| Formula | Space group | System | Theory | Remark | Vacuum work function [eV] | lab value |
|---|---|---|---|---|---|---|
| ZrTiSi2 | Pmc21 | (010) surface, 5.1 Å film | PW91 | - | 3.9 | - |
| ZrGe2 (0 0 1) | Cmcm, no. 63 | 7.5 Å slab | GGA-PBEsol | - | 4.2 | - |
| GaAlO3 | - | Zn substituting for Ga in a sheet, 1 in 7 | r2SCAN+rVV10 | doubtful | 8.7 | - |
| FeNi3B2 (1 1 0) | Fmm2, no. 42 | 5.4 Å slab | GGA-PBE | - | 4.6 | - |
| VNbN2 (1 1 0) | Cmc21, no. 36 | 11.8 Å slab | GGA-PBE | - | 2.7 | - |
| hexagonal close-packed Ni (10-10) | - | 8.6 Å slab | r²SCAN | - | 4.7 | Ni (phase not stated): work function 5.22 eV (one particular crystal face) |
| hcp La (10-10) | - | 6.3 Å slab | GGA-PBEsol | - | 3.1 | La (A3 (hexagonal), P63/mmc): work function 3.3 eV (thermionic emission) |
| CsK | P4/mmm | (110) surface, 12.2 Å film | MS2 | - | 2.2 | - |
| LaPd2Sb2 (1 0 0) | P4/nmm, no. 129 | 4.6 Å slab | r2SCAN+rVV10 | - | 4.4 | - |
| NaYBi (1 0 0) | I4/mmm, no. 139 | 9.6 Å slab | GGA-PBEsol | - | 3.3 | - |
| HfZrTiN3 | Imm2 | (010) surface, 4.5 Å film | GGA-PBEsol | - | 2.8 | - |
| Mg2Ag | - | (001)-oriented slab, thickness of about 10 Å, with substitution of the outermost Mg by Li | r²SCAN | - | 2.7 | - |
| TiAl (11-20) | P-6m2, no. 187 | 10.0 Å slab | GGA-PBEsol | - | 3.5 | - |
| TaSi2 | - | (0001) film, about 9 Å thick | GGA-PBEsol | - | 4.3 | - |
| RuNiGeSi (0 0 1) | P21, no. 4 | 4.7 Å slab | GGA-PBEsol | - | 4.9 | - |
| InPb4Te5 | I4/mmm | (100) surface, 4.5 Å film | GGA-PBEsol | - | 4.1 | - |